Computed values

the aqueous equilibrium [Ru(H2O)6]²⁺ + CH2N5⁻ ⇌ [Ru(CH2N5)(H2O)5]⁺ + H2O, ligand, in any protonation state: 5-aminotetrazolate
functional: r2SCAN-D4/SMD//B3LYP-D4 with 12 explicit outer waters
remark: the same calculation in ωB97M-V/SMD missed its lab check; the method's mean absolute error on like measurements is 1.9 log units; a structure keeps a stray imaginary mode
log10 of the stability constant at 25 °C: 14.7

F⁻ coordination to aqueous [InF(H2O)5]²⁺ forming [InF2(H2O)4]⁺ and releasing H2O
functional: ωB97M-V/C-PCM//B3LYP-D4 with no outer waters
remark: the same calculation in ωB97M-V/SMD missed its lab check; a structure keeps a stray imaginary mode
log10 of the stability constant at 25 °C: 23.8

complexation reaction [BiCl3(H2O)3] + Cl⁻ ⇌ [BiCl4(H2O)2]⁻ + H2O in aqueous solution
functional: PBE0-D3(BJ)/SMD//B3LYP-D4 with 12 explicit outer waters
remark: the same calculation in ωB97M-V/SMD missed its lab check; the method's mean absolute error on like measurements is 2.2 log units
log10 of the stability constant at 25 °C: 0.5

F⁻ coordination to aqueous [HfF2(H2O)6]²⁺ forming [HfF3(H2O)5]⁺ and releasing H2O
functional: r2SCAN-D4/SMD//B3LYP-D4 with 12 explicit outer waters
remark: the same calculation in ωB97M-V/SMD missed its lab check; the method's mean absolute error on like measurements is 1.9 log units
log10 of the stability constant at 25 °C: 7.9

[Au(H2O)4]³⁺ + CH2N5⁻ ⇌ [Au(CH3N5)(OH)(H2O)2]²⁺ + H2O in water, ligand, in any protonation state: 5-aminotetrazolate
functional: ωB97M-V/C-PCM//B3LYP-D4 with no outer waters
remark: the same calculation in ωB97M-V/SMD missed its lab check
log10 of the stability constant at 25 °C: 55.6

the aqueous equilibrium [Mn(H2O)6]²⁺ + H3SiO4⁻ ⇌ [Mn(H3SiO4)(H2O)5]⁺ + H2O, ligand, in any protonation state: silicate
functional: ωB97M-V/C-PCM//B3LYP-D4 with no outer waters
remark: the same calculation in ωB97M-V/SMD missed its lab check
log10 of the stability constant at 25 °C: 15.6

the aqueous equilibrium [Cu(H2O)4]⁺ + C6H4NO2⁻ ⇌ [Cu(C6H4NO2)(H2O)] + 3 H2O, ligand, in any protonation state: picolinate
functional: LC-ωPBE-D3(BJ)/SMD//B3LYP-D4 with no outer waters
remark: the same calculation in ωB97M-V/SMD missed its lab check; the method's mean absolute error on like measurements is 8.8 log units; a structure keeps a stray imaginary mode
log10 of the stability constant at 25 °C: 13.7

ligand exchange [In(H2O)6]³⁺ + F⁻ → [InF(H2O)5]²⁺ + H2O in water
functional: r2SCAN-D4/SMD//B3LYP-D4 with 12 explicit outer waters
remark: the same calculation in ωB97M-V/SMD missed its lab check; the method's mean absolute error on like measurements is 1.9 log units
log10 of the stability constant at 25 °C: 5.2

reaction [Sn(H2O)5]²⁺ + CH2N5⁻ ⇌ [Sn(CH3N5)(OH)(H2O)2]⁺ + 2 H2O in aqueous solution, ligand, in any protonation state: 5-aminotetrazolate
functional: ωB97M-V/C-PCM//B3LYP-D4 with no outer waters
remark: the same calculation in ωB97M-V/SMD missed its lab check
log10 of the stability constant at 25 °C: 16.3

ligand exchange [Ir(H2O)6]³⁺ + Cl⁻ → [IrCl(H2O)5]²⁺ + H2O in water
functional: r2SCAN-D4/SMD//B3LYP-D4 with 12 explicit outer waters
remark: the same calculation in ωB97M-V/SMD missed its lab check; the method's mean absolute error on like measurements is 1.9 log units
log10 of the stability constant at 25 °C: 3.7

aqueous equilibrium [MnF5]²⁻ + F⁻ ⇌ [MnF6]³⁻
functional: ωB97M-V/C-PCM//B3LYP-D4 with no outer waters
remark: the same calculation in ωB97M-V/SMD missed its lab check
log10 of the stability constant at 25 °C: -0.5

the aqueous equilibrium [Ga(H2O)6]³⁺ + C2F3O2⁻ ⇌ [Ga(C2F3O2)(H2O)5]²⁺ + H2O, ligand, in any protonation state: trifluoroacetate
functional: ωB97M-V/SMD//B3LYP-D4 with no outer waters
remark: this method missed its lab check; the method's mean absolute error on like measurements is 8.1 log units
log10 of the stability constant at 25 °C: 6.2
standard Gibbs free energy change for the reaction at 25 °C: -35.7 kJ/mol

reaction [Hg(H2O)6]²⁺ + C5H7O2⁻ ⇌ [Hg(C5H7O2)(H2O)]⁺ + 5 H2O in aqueous solution, ligand, in any protonation state: acetylacetonate
functional: ωB97M-V/C-PCM//B3LYP-D4 with no outer waters
remark: the same calculation in ωB97M-V/SMD missed its lab check
log10 of the stability constant at 25 °C: 20.0

[Ru(H2O)6]³⁺(aq) + C6H15NO3(aq) ⇌ [Ru(C6H15NO3)(H2O)3]³⁺(aq) + 3 H2O, ligand, in any protonation state: triethanolamine
functional: ωB97M-V/C-PCM//B3LYP-D4 with no outer waters
remark: the same calculation in ωB97M-V/SMD missed its lab check
log10 of the stability constant at 25 °C: 22.8

solution-phase equilibrium C4H13N3 + [Cu(H2O)6]²⁺ ⇌ [Cu(C4H13N3)(H2O)2]²⁺ + 4 H2O (solvent: water), ligand, in any protonation state: diethylenetriamine
functional: PBE0-D3(BJ)/SMD//B3LYP-D4 with 12 explicit outer waters
remark: the same calculation in ωB97M-V/SMD missed its lab check; the method's mean absolute error on like measurements is 2.2 log units
log10 of the stability constant at 25 °C: 24.6

aqueous equilibrium [Ce(H2O)9]⁴⁺ + HPO4²⁻ ⇌ [Ce(H2PO4)(OH)(H2O)6]²⁺ + 2 H2O, ligand, in any protonation state: phosphate
functional: PBE0-D3(BJ)/SMD//B3LYP-D4 with 12 explicit outer waters
remark: the same calculation in ωB97M-V/SMD missed its lab check; the method's mean absolute error on like measurements is 2.2 log units
log10 of the stability constant at 25 °C: 12.4

[In(C2H7NO)(H2O)4]³⁺(aq) + C2H7NO(aq) ⇌ [In(C2H7NO)2(H2O)2]³⁺(aq) + 2 H2O, ligand, in any protonation state: ethanolamine
functional: ωB97M-V/C-PCM//B3LYP-D4 with no outer waters
remark: the same calculation in ωB97M-V/SMD missed its lab check
log10 of the stability constant at 25 °C: 11.1

Cl⁻ coordination to aqueous [CrCl(H2O)5]²⁺ forming [CrCl2(H2O)4]⁺ and releasing H2O
functional: PBE0-D3(BJ)/SMD//B3LYP-D4 with 12 explicit outer waters
remark: the same calculation in ωB97M-V/SMD missed its lab check; the method's mean absolute error on like measurements is 2.2 log units
log10 of the stability constant at 25 °C: -0.9

complex formation step C3H4N2 + [Ga(H2O)6]³⁺ ⇌ [Ga(C3H4N2)(H2O)5]³⁺ + H2O in aqueous medium, ligand, in any protonation state: imidazole
functional: PBE0-D3(BJ)/SMD//B3LYP-D4 with 12 explicit outer waters
remark: the same calculation in ωB97M-V/SMD missed its lab check; the method's mean absolute error on like measurements is 2.2 log units
log10 of the stability constant at 25 °C: 4.7

aqueous-phase ligand exchange [Cu(H2O)6]²⁺ + CH2N5⁻ → [Cu(CH2N5)(H2O)5]⁺ + H2O, ligand, in any protonation state: 5-aminotetrazolate
functional: ωB97M-V/SMD//B3LYP-D4 with no outer waters
remark: this method missed its lab check; the method's mean absolute error on like measurements is 8.1 log units
log10 of the stability constant at 25 °C: 8.6
standard Gibbs free energy change for the reaction at 25 °C: -49.1 kJ/mol

aqueous equilibrium [Ce(H2O)8]³⁺ + NO3⁻ ⇌ [Ce(NO3)(H2O)8]²⁺, ligand, in any protonation state: nitrate
functional: ωB97M-V/C-PCM//B3LYP-D4 with no outer waters
remark: the same calculation in ωB97M-V/SMD missed its lab check
log10 of the stability constant at 25 °C: 4.7

the aqueous equilibrium [Cd(H2O)7]²⁺ + C2H3N3 ⇌ [Cd(C2H3N3)(H2O)5]²⁺ + 2 H2O, ligand, in any protonation state: 1,2,4-triazole
functional: LC-ωPBE-D3(BJ)/SMD//B3LYP-D4 with no outer waters
remark: the same calculation in ωB97M-V/SMD missed its lab check; the method's mean absolute error on like measurements is 8.8 log units
log10 of the stability constant at 25 °C: 4.0

the aqueous equilibrium [Pt(H2O)4]²⁺ + C2H3N3 ⇌ [Pt(C2H3N3)(H2O)3]²⁺ + H2O, ligand, in any protonation state: 1,2,4-triazole
functional: ωB97M-V/SMD//B3LYP-D4 with 12 explicit outer waters plus a DLPNO-CCSD(T) correction found without them
remark: the same calculation in ωB97M-V/SMD missed its lab check; the method's mean absolute error on like measurements is 2.3 log units
log10 of the stability constant at 25 °C: 11.6

conversion of aqueous [Ru(NO3)2(H2O)4]⁺ and NO3⁻ into dissolved [Ru(NO3)3(H2O)3] plus H2O, ligand, in any protonation state: nitrate
functional: PBE0-D3(BJ)/SMD//B3LYP-D4 with 12 explicit outer waters
remark: the same calculation in ωB97M-V/SMD missed its lab check; the method's mean absolute error on like measurements is 2.2 log units
log10 of the stability constant at 25 °C: 2.6